crystal, space group, case, theory, remark, result
YSc3B8, "P6/mmm, no. 191", -, r2SCAN meta-GGA, -, average volume per atom 11 Å³ per atom
titanium disulphide (TiS2), "P6_3/mmc, no. 194", "2D form, 3L", r2SCAN meta-GGA, -, E_vac − E_VBM 6.5 eV
PdWO4, Cmmm, -, DFT-LDA, doubtful, D(E) averaged from about 0.2 eV below to about 0.2 eV above EF 0.345 states/eV per atom
In2Ga3Sb5, Imm2, "(100) surface, 8.9 Å film", WC, -, E_vac − E_VBM 4.5 eV
Ta3CN2, "Cm, no. 8", -, DFT (PBE), -, D(E) averaged from about 0.4 eV below to about 0.4 eV above EF 0.406 states/eV per atom
B1 indium mononitride, -, "(1 1 0) slab, 11.5 Å slab", DFT (PBEsol), -, surface energy γ 1.7 J/m^2
Sc3Sb2AsSe3Te6, -, 2D form, WC, doubtful, E_vac − E_CBM 5.0 eV
Al2Ga3BN6, "P3m1, no. 156", -, PET-OMat-S (machine-learned potential), -, Voigt–Reuss–Hill shear modulus 128.0 GPa; Young's modulus (Voigt–Reuss–Hill average) 315.1 GPa; C11 396.8 GPa; C12 112.3 GPa; C13 78.35 GPa; C33 427.5 GPa